r²SCAN predicts that trigonal CsPaH$_{2}$F$_{8}$ (space group P$\bar{3}$, No. 147) has a basal-plane hole effective mass of 11 m₀ and a m*$_{h}$,∥c of 48 m₀.
r²SCAN predicts that monoclinic Ac$_{2}$AgSbO$_{6}$ (space group C2/m, No. 12) has a hole effective mass along [010] of 0.79 m₀ and a valence-band hole effective mass at an angle of 2° to c of 1.2 m₀.
r2SCAN+rVV10 predicts that monoclinic Eu$_{2}$GeSe$_{4}$ (space group P2$_{1}$, No. 4) has a valence-band hole effective mass at an angle of 7° to c of 47 m₀.
r2SCAN+rVV10 predicts that triclinic C$_{30}$H$_{30}$Gd$_{2}$N$_{2}$O$_{16}$ (space group P$\bar{1}$, No. 2) has a hole mass m$_{h}$ at 5 degrees from [01$\bar{1}$] of 5.7 m₀ and a hole mass m$_{h}$ at 8 degrees from [011] of 34 m₀.
r2SCAN+U+rVV10 gives monoclinic RbMgMnCl$_{5}$ (space group C2/c, No. 15) a hole mass 8° off the bc-plane normal of 3.4 m₀ and a valence-band hole effective mass at an angle of 8° to c of 9.1 m₀.
r²SCAN predicts that triclinic KC$_{3}$O$_{5}$N$_{4}$H (space group P$\bar{1}$, No. 2) has a valence-band hole effective mass at an angle of 19° to c of 32 m₀.
r²SCAN gives hexagonal RaTcO$_{3}$ (space group P6$_{3}$/mmc, No. 194) a basal-plane hole effective mass of 4.8 m₀ and a m*$_{h}$,∥c of 3.5 m₀.
r2SCAN+U+rVV10 gives monoclinic KFe$_{2}$I$_{8}$ (space group C2/m, No. 12) a hole effective mass along [010] of 2.4 m₀, a hole mass m$_{h}$ at 30 degrees from [101] of 4.2 m₀ and a hole mass m$_{h}$ at 5 degrees from [10$\bar{1}$] of 13 m₀.
r²SCAN predicts that Sm5Nb2O12 (space group C2/m) has a hole effective mass along [010] of 3.2 m₀ and a m*$_{h}$,∥c of 18 m₀.
r2SCAN+rVV10 gives C2H10O3S (space group P21/c) a hole mass m$_{h}$ at 21 degrees from [101] of 3.3 m₀, a hole mass m$_{h}$ at 9 degrees from [10$\bar{1}$] of 12 m₀ and a hole effective mass along [010] of 22 m₀.
r2SCAN+rVV10 predicts that trigonal SiP (space group P$\bar{3}$m1, No. 164) has a basal-plane hole effective mass of 1.8 m₀ and a m*$_{h}$,∥c of 0.18 m₀.
r²SCAN predicts that orthorhombic Ra(BF$_{4}$)Cl (space group Pmn2$_{1}$, No. 31) has a m$_{h}$* along a of 1.4 m₀ and a m*$_{h}$,∥c of 1.8 m₀.
r2SCAN+rVV10 predicts that orthorhombic SrLaAgTe$_{2}$S (space group Cmcm, No. 63) has a m$_{h}$* along a of 0.62 m₀, a m*$_{h}$,∥c of 0.86 m₀ and a hole effective mass along [010] of 0.91 m₀.
r2SCAN+rVV10 predicts that monoclinic Al$_{2}$SnCl$_{8}$ (space group C2/c, No. 15) has a valence-band hole effective mass at an angle of 7° to c of 2.4 m₀, a hole mass 7° off the bc-plane normal of 5.9 m₀ and a hole effective mass along [010] of 14 m₀.
r2SCAN+rVV10 predicts that triclinic RuS$_{3}$Cl$_{8}$ (space group P$\bar{1}$, No. 2) has a valence-band hole effective mass at an angle of 9° to c of 10 m₀ and a hole effective mass at 16° from the normal to the ac plane of 44 m₀.
r2SCAN+rVV10 predicts that monoclinic TlTeS$_{3}$ (space group C2/m, No. 12) has a [101] hole mass of 0.22 m₀, a hole mass m$_{h}$ at 14 degrees from [10$\bar{1}$] of 0.64 m₀ and a hole effective mass along [010] of 1.3 m₀.
r²SCAN gives orthorhombic Pb$_{2}$MgPuO$_{8}$ (space group Cmmm, No. 65) a m$_{h}$* along a of 2.9 m₀, a hole effective mass along [010] of 4.8 m₀ and a m*$_{h}$,∥c of 43 m₀.
r2SCAN+rVV10 gives triclinic C$_{13}$H$_{10}$Cl$_{2}$N$_{2}$PtS (space group P$\bar{1}$, No. 2) a hole mass m$_{h}$ at 18 degrees from [1$\bar{1}$0] of 3.3 m₀ and a valence-band hole effective mass at an angle of 8° to c of 16 m₀.
r2SCAN+U predicts that Mn2(SO4)3 (space group C2/c) has a valence-band hole effective mass at an angle of 8° to c of 5.9 m₀, a hole mass 8° off the bc-plane normal of 26 m₀ and a hole effective mass along [010] of 27 m₀.
r²SCAN gives orthorhombic NdAuO$_{3}$ (space group Pbcm, No. 57) a hole effective mass along [010] of 1.1 m₀, a m*$_{h}$,∥c of 1.2 m₀ and a m$_{h}$* along a of 10 m₀.
r2SCAN+rVV10 predicts that C13H12N2O3 (space group P-1) has a hole mass m$_{h}$ at 5 degrees from [110] of 5.5 m₀ and a hole mass m$_{h}$ at 8 degrees from [1$\bar{1}$0] of 22 m₀.
r2SCAN+rVV10 gives orthorhombic PtS$_{2}$ (space group Pbca, No. 61) a m*$_{h}$,∥c of 0.37 m₀, a hole effective mass along [010] of 1.2 m₀ and a m$_{h}$* along a of 1.9 m₀.
r²SCAN predicts that Tl2PuTa3O12 (space group R-3m) has a basal-plane hole effective mass of 3.6 m₀ and a m*$_{h}$,∥c of 1.4 m₀.
r²SCAN predicts that monoclinic Bi$_{2}$RuO$_{5}$ (space group P2$_{1}$/c, No. 14) has a m$_{h}$* along a of 0.30 m₀, a hole effective mass along [010] of 23 m₀ and a hole effective mass m$_{h}$* normal to the (001) plane of 44 m₀.